Simulation summary

HSE06 ΔSCF on r2SCAN+rVV10 geometries predicts that a C atom (in C10H10LaO3; bonded to H, 2 C and La; C-C 1.41 to 1.42 Å, C-La 2.83 Å; one of 5 alike) of the adsorbed product of the step O-La(C5H5)2* + O3 → O-La(C5H5)(C5H5O3)* (earlier: LaCp3 binds at O-H and loses Cp as CpH) on α-cristobalite SiO2(101) with 4.9 Q³ silanols/nm² (adsorbate coverage of 0.61 per nm²) (remark: not checked against measurements; the product may have lower forms) has a core-level C 1s binding-energy shift (relative to C bonded to H, 2 C and La in gaseous LaCp3) of -0.34 eV.